Simulation summary

Task: estimate the RPBE result for N_B–O_N in h-BN [P6_3/mmc, hexagonal] (defect charge 0, Cs point symmetry, lattice constants taken from experiment).
Answer: mean distance from O to 2 B neighbours (for the defect's O) 1.389 Å and mean distance from N to 2 N neighbours (for the defect's N) 1.408 Å